{"formula": "ordered NiGe0.5Si0.5", "sg": "P21/m", "case": "+1% uniaxial strain along [010]", "xc": "SevenNet-0 (machine-learned potential)", "total energy per atom referenced to zero strain [meV per atom]": 0.151, "stress along the uniaxial loading direction (positive for tension) [GPa]": 0.374}
{"formula": "TlGaPAs", "sg": "P3m1", "case": "+2% uniaxial strain along [0001], other dimensions held", "xc": "GGA-PBEsol", "total energy per atom referenced to zero strain [meV per atom]": 3.746, "stress along the uniaxial loading direction (positive for tension) [GPa]": 2.479}
{"formula": "SnO2", "sg": "P3121", "case": "-0.5% biaxial strain in the (10-10) plane", "xc": "CHGNet 0.3.0+D3(BJ) (machine-learned potential)", "total energy per atom referenced to zero strain [meV per atom]": -0.299, "mean in-plane normal stress in the tension-positive convention [GPa]": -1.459}
{"formula": "Hf4C3N", "sg": "Pm-3m", "case": "+2.4% biaxial strain in the (001) plane", "xc": "CHGNet 0.3.0 (machine-learned potential)", "total energy per atom referenced to zero strain [meV per atom]": 16.89, "mean in-plane normal stress in the tension-positive convention [GPa]": 8.223}
{"formula": "SiSn", "sg": "P63mc", "case": "+1% uniaxial strain along [1-100]", "xc": "GGA-PBEsol", "total energy per atom referenced to zero strain [meV per atom]": 0.863, "stress along the uniaxial loading direction (positive for tension) [GPa]": 0.980}
{"formula": "Mg8S4Se3Te", "sg": "P3m1", "case": "+1.5% biaxial strain in the (0001) plane", "xc": "r²SCAN", "total energy per atom referenced to zero strain [meV per atom]": 3.153, "mean in-plane normal stress in the tension-positive convention [GPa]": 1.374}
{"formula": "VO2(B)", "sg": "C2/m", "case": "+1.6% biaxial strain in the (001) plane, other dimensions held", "xc": "GGA-PBE", "remark": "doubtful", "total energy per atom referenced to zero strain [meV per atom]": 7.890}
{"formula": "FeCoNiAl", "sg": "P4mm", "case": "+4.5% shear strain between [100] and [001]", "xc": "EAM (force field)", "total energy per atom referenced to zero strain [meV per atom]": 6.890, "shear stress τ [GPa]": 3.961}
{"formula": "Ca3SnI8", "sg": "P3m1", "case": "-1% biaxial strain in the (0001) plane", "xc": "LDA", "total energy per atom referenced to zero strain [meV per atom]": 0.919, "mean in-plane normal stress in the tension-positive convention [GPa]": -0.396}
{"formula": "MgZnGeO4", "sg": "Imma", "case": "-2% uniaxial strain along [100]", "xc": "MACE-MPA-0 (machine-learned potential)", "total energy per atom referenced to zero strain [meV per atom]": 2.722, "stress along the uniaxial loading direction (positive for tension) [GPa]": -4.010}
{"formula": "InNbC2", "sg": "P63mc", "case": "-4.5% biaxial strain in the (0001) plane", "xc": "PET-MAD-S 1.6+D3(BJ) (machine-learned potential)", "total energy per atom referenced to zero strain [meV per atom]": 37.85, "mean in-plane normal stress in the tension-positive convention [GPa]": -9.696}
{"formula": "FeNi3B4", "sg": "Pm", "case": "+5.4% shear strain between [010] and [001]", "xc": "GGA-PBE", "remark": "doubtful: it includes the strain energy of another functional's geometry", "total energy per atom referenced to zero strain [meV per atom]": 12.04}